r2SCAN+rVV10 run on H-covered Si(001)-2×1, band of the bend of SiH bonded to three Si (4 modes per cell) at the reacting site after the step H* + H* → H2(g) (with one atom from each of two neighbouring top atoms that aren't dimerised (SiH-H and SiH-H); each site atom also has an outer H), 2.4 nm² cell (remark: the product may have lower forms) finished: mean harmonic wavenumber weighted by IR intensity = 628 cm^-1, harmonic frequency ω of the deuterated analog (D for H) = 462 cm^-1
DFT (PBEsol) run on (101) surface of low cristobalite (SiO2) carrying 2.4 Me3SiO and 2.4 OH groups per nm², band of the O-H stretch of weakly hydrogen-bonded OH bonded to Si (one mode per cell), A_cell = 1.6 nm² (remark: such values missed their lab check in r2SCAN+rVV10; one of several forms of this termination) finished: wave number (harmonic) = 3683 cm^-1